First-principles data

Calculations on MnGaSn (I4/mmm) (spins alternating (110) planes) with optB86b-vdW (remark: doubtful: it includes the strain energy of another functional's geometry) yield an energy relative to the ferromagnetic start of 48.06 meV per Mn atom.

With r²SCAN, we obtain for Mn2Ga2Si (P-3m1) (antiferromagnetic order between adjacent (11-20) planes) (remark: doubtful: it includes the strain energy of another functional's geometry) an energy relative to the ferromagnetic start of 149.3 meV per Mn atom.

Calculations on Zr2MnS4 (Fd-3m) (NSP calculation) with LDA (remark: doubtful: it includes the strain energy of another functional's geometry) yield an energy relative to the ferromagnetic start of 783.9 meV per Mn atom.

With r²SCAN, we obtain for Rb2MgMnF6 (Fm-3m) (NSP calculation) an energy relative to the ferromagnetic start of 3851 meV per Mn atom.